{"compound": "NbWS3Se", "space_group": "P3m1", "method": "GFN1-xTB (tight binding)", "remark": "doubtful: it relaxed to a cell whose proportions differ from the given one's by over 8%", "lowest zone-center optical phonon frequency (negative if imaginary) [cm⁻¹]": -27.93}
{"compound": "MnFeNi₆", "space_group": "P4/mmm, tetragonal", "method": "PET-OMat-S (machine-learned potential)", "lowest zone-center optical phonon frequency (negative if imaginary) [cm⁻¹]": 156.4}